DFT-LDA gives V2Se5 (P2/m, No. 10) (at 3 GPa) (remark: doubtful: it includes the strain energy of another functional's geometry) an enthalpy relative to the I4/mmm structure of -347.4 meV/atom. r2SCAN+D3(BJ) gives stishovite (silicon dioxide) (at 6 GPa) (remark: doubtful: it includes the strain energy of another functional's geometry) an enthalpy relative to the I4/mmm structure of -294.3 meV/atom. PET-OMat-S (machine-learned potential) predicts that Nb2S5 (Pmmn, No. 59) (at 4 GPa) has an enthalpy relative to the I4/mmm structure of -384.9 meV/atom. DFT (PBE) gives vanadia (P2/m, No. 10) (at 5 GPa) an enthalpy relative to the I4/mmm structure of -172.1 meV/atom. rev-vdW-DF2 gives strontium dioxide (Cmmm, No. 65) (at 4 GPa) an enthalpy relative to the I4/mmm structure of 121.1 meV/atom.